First-principles data

Sr2NiSn2O7 (P-421m) by PBE+U -> net magnetization 0.00 μB/atom
cubic CdCuAl₄O₈ (F-43m, cubic), +2% biaxial (001) strain at constant perpendicular cell length by PBE -> net magnetization 0.07 μB/atom
trigonal HfNbCrN₃ (P3m1, trigonal), under uniaxial strain of +1% in the [0001] direction by AM05 -> net magnetization 0.37 μB/atom
rhombohedral NaLuCo₆O₈ (R-3, rhombohedral) by r²SCAN -> net magnetization 0.00 μB/atom